Relaxed structures from a DFT study of Al on Si's site at the Si core of the 90° Shockley partial in SiC (F-43m)

They can include metastable forms and reference structures, such as a clean host or a free molecule. Learned potentials proposed many of the starting structures, and made any amorphous part.

The defect in the dipole's cell (AlC288Si287, charge -1), relaxed in r2SCAN:
576
Lattice="15.0888 -15.1411 0.0158 16.9147 15.1411 -0.0209 0 0 12.3218" pbc="T T T"
Si 17.454 -12.28 0.011
C 12.054 -10.415 0.01
C 17.391 -10.391 0.009
Si 13.837 -9.778 0.009
C 8.446 -7.883 0.017
C 13.825 -7.882 0.006
Si 15.609 -7.253 0.005
C 15.647 -5.362 0.005
C 20.928 -5.381 0.005
Si 22.7 -4.787 0.022
Si 6.613 -4.689 0.026
Si 17.433 -4.733 0.003
C 22.753 -2.901 0.024
C 27.843 -2.918 0.008
C 17.54 -2.844 0
Si 14.033 -2.198 0.002
C 2.603 -0.305 0.033
C 14.295 -0.314 0.003
Si 0.809 0.32 0.006
Si 6.033 0.368 0.003
C 16.278 2.211 -0.002
C 27.267 2.157 0.005
Si 18.079 2.844 -0.005
Si 29.044 2.829 -0.006
Si 12.821 2.896 -0.001
C 18.154 4.733 0.001
C 23.55 4.684 0.029
C 12.866 4.763 0.005
Si 25.353 5.334 0.004
Si 14.628 5.377 0.003
Si 19.951 5.359 0.005
C 9.34 7.241 -0.003
C 14.635 7.254 0.006
C 19.967 7.253 0.003
Si 11.104 7.85 0.019
Si 16.4 7.888 0
Si 21.758 7.898 0.006
C 11.081 9.714 0.047
C 16.36 9.773 -0.003
C 21.734 9.794 -0.004
Si 12.827 10.354 0.006
Si 18.126 10.412 -0.009
C 18.013 12.3 -0.006
Si 14.469 12.907 -0.016
C 6.578 -2.839 0.08
Si 10.909 0.496 0.137
Si 23.544 2.759 0.065
Si 24.523 -2.324 0.17
C 25.055 -0.501 0.606
Si 8.805 0.5 1.159
C 26.589 -0.494 1.316
C 13.05 -12.935 1.547
C 14.737 -10.405 1.549
C 20.028 -10.362 1.532
Si 16.505 -9.769 1.548
C 11.133 -7.887 1.547
C 16.491 -7.882 1.546
C 21.776 -7.881 1.537
Si 12.931 -7.253 1.547
Si 23.546 -7.295 1.55
Si 18.262 -7.25 1.544
C 12.97 -5.352 1.547
C 18.293 -5.367 1.543
Si 20.068 -4.753 1.545
Si 9.372 -4.662 1.51
Si 14.773 -4.729 1.545
C 20.151 -2.868 1.539
C 14.882 -2.836 1.547
C 9.431 -2.733 1.455
Si 11.339 -2.156 1.529
Si 16.697 -2.203 1.539
C 22.172 -0.381 1.489
C 16.937 -0.317 1.526
Si 18.761 0.312 1.498
Si 30.172 0.311 1.512
C 3.259 2.231 1.532
C 13.647 2.219 1.54
C 18.961 2.2 1.528
C 8.448 2.318 1.465
Si 15.424 2.85 1.54
Si 20.795 2.807 1.534
Si 4.982 2.907 1.517
Si 10.197 2.943 1.524
C 15.495 4.737 1.542
C 20.847 4.71 1.543
C 26.245 4.665 1.539
C 10.219 4.794 1.538
Si 6.696 5.401 1.506
Si 11.988 5.379 1.544
Si 17.275 5.37 1.541
C 17.291 7.26 1.541
C 22.669 7.253 1.55
Si 13.747 7.872 1.547
Si 19.073 7.895 1.54
C 13.712 9.748 1.55
C 19.041 9.789 1.536
Si 15.462 10.395 1.537
Si 20.825 10.438 1.531
C 15.364 12.28 1.527
Si 17.104 12.929 1.525
C 16.88 14.822 1.521
Si 14.814 -12.296 1.55
Si 11.132 -9.803 1.552
Si 7.551 -7.233 1.564
C 23.542 -5.446 1.559
C 7.562 -5.317 1.558
Si 25.292 -4.84 1.625
C 3.826 -2.81 1.553
Si 21.925 -2.272 1.553
Si 26.965 -2.33 1.555
Si 5.629 -2.155 1.56
C 5.336 -0.258 1.61
C 11.757 -0.301 1.589
Si 3.48 0.338 1.558
Si 13.498 0.327 1.558
Si 26.27 2.728 1.552
Si 22.655 5.333 1.567
C 11.988 7.242 1.557
C 25.262 -2.996 1.715
C 24.384 2.108 1.657
Si 23.92 0.233 1.869
C 9.091 -0.277 2.891
Si 8.603 -2.108 3.02
C 29.274 -0.337 3.012
Si 21.341 0.27 3.018
Si 27.401 0.264 2.964
Si 7.576 2.944 3.013
C 7.579 4.801 3.041
C 15.713 -12.926 3.089
Si 17.465 -12.288 3.091
C 12.051 -10.423 3.089
C 17.394 -10.401 3.087
Si 13.835 -9.782 3.087
Si 19.148 -9.76 3.081
C 8.447 -7.892 3.099
C 13.825 -7.887 3.086
C 19.131 -7.886 3.083
Si 15.608 -7.255 3.085
Si 20.895 -7.275 3.08
Si 10.239 -7.232 3.085
C 15.648 -5.365 3.084
C 20.904 -5.416 3.085
C 10.264 -5.306 3.072
Si 22.669 -4.847 3.092
Si 12.085 -4.704 3.087
Si 17.433 -4.734 3.082
Si 6.659 -4.636 3.093
C 22.676 -3.02 3.089
C 27.845 -2.904 3.104
C 12.173 -2.806 3.097
C 17.538 -2.846 3.079
C 6.65 -2.667 3.103
Si 2.872 -2.198 3.084
Si 14.026 -2.191 3.09
Si 19.327 -2.223 3.077
C 2.621 -0.306 3.087
C 14.298 -0.307 3.111
C 19.548 -0.334 3.056
Si 0.823 0.321 3.07
Si 10.861 0.344 3.089
Si 16.104 0.324 3.085
C 11.015 2.236 3.059
C 16.286 2.212 3.078
C 21.658 2.157 3.097
C 27.243 2.162 3.065
C 5.82 2.353 3.069
Si 18.087 2.843 3.073
Si 29.033 2.818 3.061
Si 12.788 2.853 3.076
C 12.846 4.735 3.083
C 18.16 4.736 3.079
C 23.547 4.681 3.129
Si 25.355 5.327 3.088
Si 9.341 5.396 3.073
Si 14.618 5.363 3.082
Si 19.958 5.362 3.082
C 14.629 7.244 3.085
C 9.338 7.251 3.082
C 19.978 7.266 3.08
Si 11.107 7.845 3.102
Si 16.397 7.884 3.081
Si 21.775 7.91 3.084
C 11.09 9.698 3.13
C 16.36 9.771 3.077
C 21.765 9.831 3.076
Si 12.826 10.357 3.095
Si 18.127 10.409 3.073
C 18.024 12.297 3.065
Si 14.463 12.916 3.057
Si 6.009 0.498 3.209
Si 23.533 2.759 3.186
Si 24.357 -2.349 3.267
C 23.844 -0.514 3.732
Si 8.102 0.507 4.248
C 22.305 -0.502 4.404
C 26.731 -0.381 4.548
C 8.437 2.32 4.548
C 13.037 -12.939 4.623
Si 14.809 -12.302 4.628
C 14.734 -10.41 4.628
C 20.028 -10.363 4.63
Si 11.151 -9.782 4.629
Si 16.504 -9.775 4.627
C 11.144 -7.876 4.623
C 16.489 -7.886 4.625
C 21.777 -7.881 4.621
Si 18.258 -7.254 4.622
Si 23.546 -7.286 4.637
Si 7.548 -7.232 4.637
Si 12.937 -7.249 4.624
C 12.977 -5.353 4.621
C 18.288 -5.374 4.623
C 23.544 -5.43 4.645
C 7.555 -5.305 4.633
Si 20.061 -4.767 4.623
Si 9.369 -4.664 4.622
Si 14.778 -4.729 4.623
C 20.136 -2.892 4.621
C 3.808 -2.83 4.624
C 14.891 -2.84 4.623
C 9.41 -2.736 4.617
Si 21.907 -2.329 4.611
Si 26.958 -2.273 4.633
Si 11.299 -2.156 4.65
Si 16.7 -2.204 4.62
Si 5.581 -2.148 4.627
C 16.941 -0.318 4.621
Si 3.418 0.332 4.646
Si 13.435 0.339 4.647
Si 18.743 0.316 4.603
Si 30.153 0.308 4.571
C 3.252 2.229 4.622
C 13.637 2.221 4.62
C 18.949 2.206 4.617
Si 15.422 2.847 4.617
Si 20.776 2.822 4.621
Si 26.34 2.806 4.638
Si 4.978 2.907 4.62
Si 10.192 2.898 4.597
C 15.493 4.735 4.621
C 20.84 4.721 4.627
C 26.281 4.707 4.622
C 10.215 4.766 4.608
Si 22.649 5.344 4.649
Si 6.697 5.398 4.593
Si 11.983 5.368 4.626
Si 17.275 5.367 4.619
C 11.987 7.235 4.638
C 17.29 7.256 4.62
C 22.666 7.26 4.631
Si 13.748 7.867 4.627
Si 19.072 7.89 4.62
C 13.716 9.741 4.628
C 19.038 9.781 4.614
Si 15.463 10.397 4.616
Si 20.819 10.425 4.614
C 15.368 12.286 4.603
Si 17.113 12.931 4.603
C 16.886 14.825 4.584
Si 25.3 -4.828 4.684
C 25.276 -2.976 4.74
C 5.163 -0.283 4.681
C 11.577 -0.27 4.693
C 24.557 2.141 4.742
Si 24.988 0.259 4.954
C 7.826 -0.285 5.959
Si 21.514 0.261 6.049
C 10.279 -5.331 6.148
Si 8.323 -2.142 6.091
C 19.635 -0.337 6.102
C 29.357 -0.34 6.126
Si 27.566 0.263 6.082
C 21.69 2.158 6.138
C 5.872 2.257 6.144
Si 7.586 2.931 6.101
C 7.578 4.789 6.127
Si 9.343 5.384 6.147
C 18.031 12.3 6.147
Si 14.469 12.907 6.143
C 15.707 -12.926 6.17
Si 17.459 -12.287 6.173
C 12.054 -10.415 6.171
C 17.393 -10.396 6.167
Si 13.837 -9.778 6.17
Si 19.147 -9.742 6.162
C 8.447 -7.886 6.176
C 13.825 -7.883 6.167
C 19.136 -7.867 6.163
Si 15.609 -7.253 6.166
Si 20.906 -7.256 6.161
Si 10.244 -7.241 6.163
C 15.647 -5.362 6.166
C 20.928 -5.381 6.166
Si 22.7 -4.788 6.183
Si 6.606 -4.694 6.172
Si 12.094 -4.715 6.16
Si 17.433 -4.733 6.164
C 22.753 -2.901 6.185
C 27.842 -2.918 6.168
C 6.527 -2.805 6.154
C 12.205 -2.824 6.158
C 17.541 -2.844 6.162
Si 2.881 -2.195 6.179
Si 14.036 -2.198 6.161
Si 19.338 -2.22 6.153
C 2.613 -0.307 6.194
C 14.296 -0.313 6.163
Si 0.811 0.32 6.166
Si 16.093 0.324 6.152
Si 6.047 0.358 6.18
C 16.279 2.212 6.159
C 27.267 2.156 6.167
C 11.071 2.345 6.152
Si 18.08 2.844 6.155
Si 23.544 2.759 6.226
Si 29.044 2.829 6.155
Si 12.823 2.897 6.16
C 18.154 4.735 6.162
C 23.55 4.683 6.19
C 12.867 4.764 6.166
Si 25.354 5.331 6.165
Si 14.629 5.378 6.164
Si 19.951 5.358 6.166
C 9.339 7.24 6.158
C 14.637 7.255 6.167
C 19.968 7.255 6.164
Si 11.103 7.85 6.18
Si 16.402 7.89 6.162
Si 21.759 7.893 6.169
C 11.081 9.713 6.208
C 16.363 9.776 6.157
C 21.733 9.791 6.158
Si 12.827 10.354 6.167
Si 18.131 10.412 6.156
Si 24.522 -2.325 6.331
Si 10.912 0.498 6.299
C 25.055 -0.501 6.767
Si 8.811 0.501 7.329
C 26.589 -0.495 7.477
C 9.435 -2.733 7.599
C 8.448 2.318 7.625
C 13.05 -12.935 7.707
Si 14.814 -12.296 7.711
C 14.737 -10.405 7.709
C 20.028 -10.363 7.689
Si 11.132 -9.803 7.713
Si 16.505 -9.769 7.707
C 11.133 -7.887 7.707
C 16.491 -7.882 7.705
C 21.776 -7.882 7.698
Si 12.931 -7.253 7.708
Si 18.262 -7.25 7.704
Si 23.546 -7.296 7.711
Si 7.55 -7.229 7.717
C 12.97 -5.352 7.707
C 18.293 -5.367 7.704
C 23.542 -5.446 7.72
C 7.56 -5.31 7.701
Si 20.068 -4.753 7.706
Si 9.373 -4.661 7.665
Si 14.773 -4.728 7.706
C 20.151 -2.868 7.701
C 3.831 -2.809 7.722
C 14.882 -2.836 7.708
Si 21.925 -2.272 7.715
Si 26.964 -2.33 7.716
Si 5.636 -2.151 7.735
Si 11.341 -2.155 7.682
Si 16.697 -2.203 7.7
C 22.172 -0.381 7.65
C 11.758 -0.301 7.749
C 16.937 -0.317 7.687
Si 3.48 0.338 7.73
Si 13.499 0.327 7.719
Si 18.761 0.312 7.659
Si 30.172 0.311 7.672
C 3.259 2.231 7.695
C 13.648 2.22 7.702
C 18.961 2.2 7.689
Si 26.27 2.728 7.713
Si 20.795 2.807 7.695
Si 4.982 2.905 7.677
Si 10.198 2.943 7.685
Si 15.424 2.85 7.702
C 15.496 4.737 7.703
C 20.847 4.711 7.704
C 26.245 4.666 7.7
C 10.219 4.794 7.699
Si 22.655 5.334 7.729
Si 6.696 5.4 7.668
Si 11.988 5.379 7.705
Si 17.276 5.37 7.702
C 11.988 7.242 7.717
C 17.291 7.26 7.702
C 22.669 7.254 7.711
Si 13.747 7.872 7.708
Si 19.074 7.896 7.703
C 13.712 9.748 7.709
C 19.042 9.79 7.698
Si 15.462 10.396 7.698
Si 20.827 10.439 7.702
C 15.364 12.28 7.682
Si 17.105 12.929 7.684
C 16.881 14.822 7.678
Si 25.291 -4.84 7.786
C 5.335 -0.257 7.774
C 24.384 2.108 7.818
C 25.262 -2.996 7.876
Si 23.92 0.233 8.03
C 9.091 -0.282 9.051
Si 27.402 0.264 9.125
C 15.71 -12.925 9.249
C 12.051 -10.422 9.249
C 17.392 -10.396 9.245
Si 13.835 -9.782 9.248
Si 19.149 -9.76 9.242
C 13.825 -7.887 9.247
C 19.131 -7.886 9.243
Si 15.608 -7.255 9.245
Si 20.895 -7.275 9.241
Si 10.238 -7.229 9.245
C 15.648 -5.365 9.245
C 20.904 -5.416 9.245
C 10.262 -5.304 9.231
Si 12.082 -4.703 9.247
Si 17.432 -4.734 9.244
Si 6.67 -4.616 9.245
C 17.537 -2.846 9.241
C 6.722 -2.691 9.182
Si 19.326 -2.223 9.238
Si 8.596 -2.121 9.165
C 2.613 -0.303 9.249
C 19.548 -0.334 9.217
C 29.275 -0.336 9.172
Si 0.822 0.322 9.231
Si 16.104 0.324 9.246
Si 21.341 0.27 9.18
C 11.014 2.235 9.22
C 16.286 2.212 9.239
C 27.243 2.163 9.226
C 5.823 2.364 9.223
Si 18.087 2.843 9.234
Si 29.033 2.819 9.222
Si 7.575 2.945 9.175
Si 12.787 2.852 9.237
C 12.846 4.734 9.244
C 18.16 4.736 9.24
C 7.58 4.803 9.202
Si 25.353 5.331 9.248
Si 9.341 5.397 9.234
Si 14.617 5.362 9.243
Si 19.958 5.363 9.244
C 14.628 7.243 9.246
C 9.338 7.252 9.243
C 19.979 7.267 9.242
Si 16.396 7.883 9.243
Si 21.775 7.919 9.248
C 16.357 9.769 9.238
C 21.769 9.839 9.239
Si 18.124 10.41 9.238
C 18.01 12.298 9.218
Si 14.464 12.916 9.217
Si 17.461 -12.282 9.253
C 8.445 -7.885 9.257
Si 22.67 -4.847 9.253
C 22.676 -3.02 9.25
C 27.846 -2.904 9.263
C 12.169 -2.805 9.255
Si 2.862 -2.203 9.267
Si 14.023 -2.191 9.251
C 14.298 -0.307 9.272
Si 10.858 0.341 9.251
C 21.659 2.158 9.257
Si 23.533 2.76 9.347
C 23.547 4.683 9.29
Si 11.107 7.845 9.263
C 11.09 9.698 9.29
Si 12.826 10.357 9.256
Si 24.357 -2.349 9.428
Si 5.995 0.506 9.386
C 23.845 -0.514 9.893
Si 8.094 0.501 10.406
C 22.305 -0.502 10.565
C 26.732 -0.381 10.709
Si 30.153 0.308 10.732
C 8.435 2.318 10.709
C 16.883 14.825 10.745
C 13.036 -12.938 10.783
Si 14.808 -12.301 10.789
C 14.734 -10.409 10.789
C 20.028 -10.361 10.791
Si 11.15 -9.78 10.79
Si 16.503 -9.773 10.788
C 11.142 -7.873 10.784
C 16.488 -7.885 10.786
C 21.778 -7.88 10.781
Si 18.259 -7.254 10.783
Si 23.546 -7.285 10.798
Si 7.546 -7.224 10.798
Si 12.936 -7.248 10.785
C 12.975 -5.352 10.782
C 18.288 -5.374 10.784
C 23.544 -5.429 10.806
C 7.555 -5.301 10.795
Si 20.061 -4.767 10.783
Si 25.301 -4.828 10.845
Si 9.365 -4.66 10.784
Si 14.776 -4.729 10.784
C 20.137 -2.892 10.782
C 3.729 -2.846 10.788
C 14.888 -2.84 10.784
C 9.408 -2.736 10.778
Si 21.907 -2.329 10.772
Si 26.959 -2.273 10.793
Si 11.29 -2.157 10.811
Si 16.699 -2.204 10.782
Al 5.597 -2.142 10.787
C 16.94 -0.318 10.782
C 5.132 -0.195 10.842
Si 13.433 0.338 10.808
Si 18.742 0.316 10.764
Si 3.408 0.354 10.809
C 3.238 2.249 10.783
C 13.635 2.22 10.781
C 18.949 2.206 10.778
Si 15.421 2.846 10.778
Si 20.776 2.822 10.782
Si 26.34 2.808 10.798
Si 4.975 2.906 10.781
Si 10.189 2.896 10.758
C 15.492 4.733 10.782
C 20.84 4.721 10.788
C 26.28 4.711 10.783
C 10.215 4.765 10.769
Si 22.648 5.347 10.81
Si 6.697 5.399 10.754
Si 11.982 5.367 10.787
Si 17.273 5.365 10.78
C 11.986 7.234 10.799
C 17.287 7.251 10.781
C 22.666 7.262 10.792
Si 13.747 7.866 10.788
Si 19.068 7.888 10.782
C 13.714 9.74 10.789
C 19.03 9.769 10.775
Si 15.461 10.396 10.777
Si 20.807 10.445 10.776
C 15.364 12.285 10.763
Si 17.107 12.93 10.763
C 25.277 -2.975 10.901
C 11.576 -0.271 10.854
C 24.557 2.142 10.902
Si 24.988 0.259 11.115
C 7.818 -0.287 12.118
Si 21.514 0.261 12.21
Si 27.567 0.263 12.243
C 15.704 -12.925 12.333
Si 19.147 -9.742 12.323
C 19.137 -7.867 12.324
Si 20.906 -7.255 12.322
Si 10.242 -7.239 12.325
C 10.277 -5.329 12.312
Si 12.091 -4.714 12.323
C 12.199 -2.823 12.321
Si 2.867 -2.201 12.319
Si 8.314 -2.151 12.264
Si 19.338 -2.22 12.314
C 19.635 -0.337 12.263
C 29.358 -0.34 12.288
Si 16.092 0.323 12.313
C 21.69 2.158 12.299
C 5.874 2.274 12.315
C 11.07 2.344 12.313
Si 7.585 2.934 12.263
C 7.58 4.793 12.288
Si 9.343 5.385 12.308
